Simulation summary

compound & space group & theory & remark & net magnetic moment [μB/atom] \\
\hline
InP$_{18}$Sb$_{18}$Sc$_{35}$ & P3m1 & r²SCAN & - & 0.00 \\
CsCuTeS3 & P213 & r²SCAN+rVV10 & - & 0.00 \\
MoRe$_{5}$Ti$_{4}$ & P4/mmm & r²SCAN & - & 0.00 \\
Fe$_{5}$Ni$_{4}$ & I4/mmm & r²SCAN & - & 1.89 \\
Au$_{3}$Zr$_{2}$ & P4/nmm & r²SCAN+rVV10 & the magnetic order is undecided & 0.05 \\
Mo$_{9}$O$_{26}$ & P2/c & HSE & - & 0.03 \\
GdHOS & Pnma & r²SCAN & - & 0.00 \\
Hf3MnN & Cmcm & r²SCAN & - & 0.00 \\
Bi$_{15}$GaO$_{48}$Sc$_{16}$ & R3 & r²SCANh & - & 0.00 \\
Co$_{2}$Mo & Cmcm & r²SCAN & - & 0.00 \\
OsSiTi & Ima2 & r²SCAN & - & 0.00 \\
perovskite holmium scandium oxide & - & r²SCAN+rVV10 & 4f moments left out & 0.00 \\
NbO$_{64}$V$_{15}$Zn$_{24}$ & Cm & r²SCAN & - & 0.00 \\
V2Pt3 & Immm & r²SCAN & - & 0.00 \\
Cd$_{3}$STe$_{2}$ & P3m1 & r²SCAN+rVV10 & - & 0.00 \\
Be$_{8}$CaCd$_{7}$P$_{32}$Sn$_{16}$ & P$\bar{4}$ & r²SCANh & - & 0.00 \\
CNZr$_{2}$ & R$\bar{3}$m & GGA-PBEsol & - & 0.00 \\
CuSeTh & P4/nmm & r²SCAN & the magnetic order is undecided & 0.15 \\
Co3Ga2Ge2 & R-3m & r²SCAN+rVV10 & - & 0.00 \\
AlC$_{3}$La$_{3}$ & P2$_{1}$/c & r²SCAN & - & 0.00 \\
As$_{2}$GeIn$_{4}$Te & I$\bar{4}$2m & r²SCAN+rVV10 & - & 0.00 \\
GeLa$_{4}$Te$_{3}$ & Cmmm & r²SCAN & - & 0.00 \\
AlB2-type zirconium boride & - & r²SCAN+rVV10 & - & 0.00 \\
Li7W5O16 & P-1 & r²SCAN+U & - & 0.11 \\
Sr2Bi2S5 & P-3m1 & HSE06+D3 & - & 0.00 \\
tetradymite (Bi$_{14}$S$_{8}$Te$_{13}$) & R$\bar{3}$ & r²SCAN+D4 & - & 0.00 \\
AsLa$_{2}$S & R$\bar{3}$m & r²SCAN+rVV10 & - & 0.00 \\
K3MnO3 & P21/c & r²SCAN+U & - & 0.00 \\
Cu$_{4}$Te$_{4}$Ti & P$\bar{4}$3m & r²SCAN & - & 0.00 \\
Ge$_{2}$Sb$_{2}$Zr$_{5}$ & Cmcm & r²SCAN & - & 0.00 \\
ZrAl2Si & I4/mmm & r²SCAN & - & 0.00 \\
Al$_{18}$GaIn$_{17}$P$_{36}$ & Pm & r²SCANh & - & 0.00 \\